compound, symmetry, case, theory, calculated VBM–CBM gap [eV]
tetragonal O6Sr2TiZr, P4mm, -, PBE, 2.0
cubic LiPd, Pm-3m, cell parameters taken from MgPd, r2SCAN, 0.0
rhombohedral Mn2Pt2SbSn, R3m, -, PBEsol, 0.0
CdNi3O4, C2/m, -, PBEsol, 0.0